Simulation summary

Task: estimate the r2SCAN, of the electrons alone, at long wavelengths result for BaNd2PtO5 in P4/mbm.
Answer: RI 2.284 and birefringence Δn 0.079

When ZrSiO4 (I41/amd) is measured, the refractive index is 1.94 (zircon, at 589 nm, mean over optical directions) and the size of the birefringence is 0.059 (zircon, at 589 nm, high type).
Q: What does r2SCAN, of the electrons alone, at long wavelengths give for ZrSiO4 in I41/amd?
A: The RI is 1.968 and the birefringence Δn is 0.052.

Task: estimate the r2SCAN, of the electrons alone, at long wavelengths result for yttrium oxytungstate (Y2WO6) in P2_12_12_1.
Answer: RI 2.070 and birefringence Δn 0.002

When CaSiO3 (P-1) is measured, the refractive index is 1.632 (wollastonite, at 589 nm, single listed value) and the size of the birefringence is 0.014 (wollastonite, triclinic, at 589 nm, natural mineral).
Task: estimate the r2SCAN, of the electrons alone, at long wavelengths result for wollastonite-1A (monocalcium silicate).
Answer: RI 1.645 and birefringence Δn 0.015

As measured, NaLiSO4 (P31c) has a refractive index of 1.495 (trigonal 3m, along c).
Task: estimate the r2SCAN, of the electrons alone, at long wavelengths result for beta-NaLiSO4 in P31c.
Answer: RI 1.499 and birefringence Δn 0.006

Q: What does r2SCAN, of the electrons alone, at long wavelengths give for Sr3Li4Si2N6 in C2/m?
A: The RI is 2.166 and the birefringence Δn is 0.099.

Task: estimate the PBEsol, of the electrons alone, at long wavelengths result for ZrVO3(PO4) in P-3.
Answer: RI 1.837 and birefringence Δn 0.005

Task: estimate the r2SCAN, of the electrons alone, at long wavelengths result for YAl2AsSe6 in P1.
Answer: RI 2.606 and birefringence Δn 0.400

Q: What does r2SCAN, of the electrons alone, at long wavelengths give for hafnium zirconate (HfZrO4) in P2_1?
A: The RI is 2.207 and the birefringence Δn is 0.059.

Task: estimate the HSE06, of the electrons alone, at long wavelengths result for rubidium hexatitanate (Rb2Ti6O13) in C2/m.
Answer: RI 1.844 and birefringence Δn 0.378

Q: What does r2SCAN, of the electrons alone give for tetragonal YLiO2?
A: The RI is 1.878 and the birefringence Δn is 0.013.

Task: estimate the r2SCAN, of the electrons alone, at long wavelengths result for KYO2 in R-3m.
Answer: RI 1.827 and birefringence Δn 0.135